Computed values

1. Mo(CH2CHCH2)(CO)2* dissociation into Mo(CO)2* and CH2CHCH2* on Mo(110): harmonic transition-state theory on optB88-vdW//rev-vdW-DF2 (remark: the same calculation in rev-vdW-DF2 missed its lab check on barriers; the barrier may be too low, as DFT didn't follow the whole path) log10 of the forward rate coefficient in s⁻¹ at 200 °C 5.9, log10 of the forward rate coefficient in s⁻¹ at 300 °C 7.1, log10 of the forward rate coefficient in s⁻¹ at 400 °C 8.0, log10 k_b (s⁻¹ per site, unit coverages) at 300 °C 5.8
2. surface reaction CHCHCHCHCHCH* → CHCHCHCHCHC* + H* on the Al-terminated γ-TiAl(110) surface: harmonic transition-state theory on r²SCAN+rVV10//rev-vdW-DF2 (remark: the same calculation in rev-vdW-DF2 missed its lab check on barriers; the slab's lower magnetic state isn't used) log10 of the forward rate coefficient in s⁻¹ at 200 °C 8.0, log10 of the forward rate coefficient in s⁻¹ at 300 °C 8.9, log10 of the forward rate coefficient in s⁻¹ at 400 °C 9.5, log10 k_b (s⁻¹ per site, unit coverages) at 300 °C 2.4
3. surface reaction CH3C(C)CHC(CH)CH3(ads) + O(ads) → CH3C(C)CHC(C)CH3(ads) + OH(ads) on Ru(0001): harmonic transition-state theory on RPBE//rev-vdW-DF2 log10 of the site-normalized forward rate constant in s⁻¹ at unit coverages, 200 °C -0.3, log10 of the site-normalized forward rate constant in s⁻¹ at unit coverages, 300 °C 2.1, log10 of the site-normalized forward rate constant in s⁻¹ at unit coverages, 400 °C 3.8, log10 k_b (s⁻¹ per site, unit coverages) at 300 °C 3.9
4. reaction Rh(cod)(Cp)* + O* → Rh(cyclo[CH2CH2CHCHCH2CHCHCH])(Cp)* + OH* on Rh(111) precovered with 7.6 O per nm², 1.57 nm² cell, cod: 1,5-cyclooctadiene: harmonic transition-state theory on r²SCAN+rVV10//rev-vdW-DF2 (remark: the same calculation in rev-vdW-DF2 missed its lab check on clean surfaces' barriers; the layer rearranges into a higher form than its reference, and a lower one may exist; the search may have missed a lower arrangement of the layer; the slab's lower magnetic state isn't used; may be too fast, as any rise to the separated fragments isn't counted) log10 of the site-normalized forward rate constant in s⁻¹ at unit coverages, 200 °C 4.4, log10 of the site-normalized forward rate constant in s⁻¹ at unit coverages, 300 °C 6.0, log10 of the site-normalized forward rate constant in s⁻¹ at unit coverages, 400 °C 7.1
5. elementary step *Ti(NH3)F → *Ti(NH2)(HF) on the N/Ti-terminated (100) surface of TiN: harmonic transition-state theory on r²SCAN+rVV10//rev-vdW-DF2 (remark: the same calculation in rev-vdW-DF2 missed its lab check on barriers; only an estimate, as no saddle converged; a reactant or product has no intact minimum) log10 of the forward rate coefficient in s⁻¹ at 200 °C -3.5, log10 of the forward rate coefficient in s⁻¹ at 300 °C -0.5, log10 of the forward rate coefficient in s⁻¹ at 400 °C 1.7
6. MoO2Cl2* dissociation into MoO2Cl* and Cl* on the Si-terminated (112) surface of tetragonal MoSi2 with 7.3 preadsorbed O atoms per nm², A = 1.24 nm²: harmonic transition-state theory on RPBE//rev-vdW-DF2 (remark: the surface itself rearranges; an adsorbed state may be short-lived; it may split as it lands; the layer has a lower arrangement that the search missed; may include a further rebuilding of the surface; may be too fast, as any rise to the separated fragments isn't counted) log10 of the forward rate coefficient in s⁻¹ at 200 °C 11.0, log10 of the forward rate coefficient in s⁻¹ at 300 °C 11.3, log10 of the forward rate coefficient in s⁻¹ at 400 °C 11.5
7. the reaction CH3CH2C(O)CHCHCHCH* → CH3CHC(O)CHCHCHCH* + H* on Ir(111): harmonic transition-state theory on RPBE//rev-vdW-DF2 log10 of the forward rate coefficient in s⁻¹ at 200 °C 4.6, log10 of the forward rate coefficient in s⁻¹ at 300 °C 5.9, log10 of the forward rate coefficient in s⁻¹ at 400 °C 6.9, log10 k_b (s⁻¹ per site, unit coverages) at 300 °C 5.8
8. CHNH(ads) → CNH(ads) + H(ads) on the Ni(111) surface: harmonic transition-state theory on RPBE//rev-vdW-DF2 log10 of the forward rate coefficient in s⁻¹ at 200 °C 8.5, log10 of the forward rate coefficient in s⁻¹ at 300 °C 9.5, log10 of the forward rate coefficient in s⁻¹ at 400 °C 10.2, log10 k_b (s⁻¹ per site, unit coverages) at 300 °C 4.2
9. dissociation of adsorbed Al(CH3)3Cl into adsorbed Al(CH3)2Cl and CH3 on the Al-terminated Al3Ta(110) surface: harmonic transition-state theory on RPBE//rev-vdW-DF2 (remark: an earlier saddle may be higher) log10 of the forward rate coefficient in s⁻¹ at 200 °C 9.4, log10 of the forward rate coefficient in s⁻¹ at 300 °C 10.1, log10 of the forward rate coefficient in s⁻¹ at 400 °C 10.5, log10 k_b (s⁻¹ per site, unit coverages) at 300 °C 6.7
10. Ta(NH3)Br5*-to-Ta(HBr)(NH2)Br4* step on an ε-TaN(10-11) slab terminated by N atoms: harmonic transition-state theory on rev-vdW-DF2 (remark: this method missed its lab check on barriers; the path may rise further; only an estimate, as no saddle converged) log10 of the forward rate coefficient in s⁻¹ at 200 °C 5.3, log10 of the forward rate coefficient in s⁻¹ at 300 °C 6.7, log10 of the forward rate coefficient in s⁻¹ at 400 °C 7.6
11. reaction Al(MeCp)(CH3)* → Al(CH3)* + (MeCp)* on Al/Sc-terminated Al3Sc(111): harmonic transition-state theory on r²SCAN+rVV10//rev-vdW-DF2 (remark: the same calculation in rev-vdW-DF2 missed its lab check on barriers; the saddle has no imaginary mode on a rigid slab) log10 of the forward rate coefficient in s⁻¹ at 200 °C 12.0, log10 of the forward rate coefficient in s⁻¹ at 300 °C 12.2, log10 of the forward rate coefficient in s⁻¹ at 400 °C 12.3, log10 k_b (s⁻¹ per site, unit coverages) at 300 °C 3.9
12. formation of CHCHCHC* and C* from CCHCHCHC* on the Si/Ti termination of C54-TiSi2(131) (cell axes ordered a < b < c): harmonic transition-state theory on rev-vdW-DF2 (remark: this method missed its lab check on barriers) log10 of the forward rate coefficient in s⁻¹ at 200 °C -4.6, log10 of the forward rate coefficient in s⁻¹ at 300 °C -1.5, log10 of the forward rate coefficient in s⁻¹ at 400 °C 0.7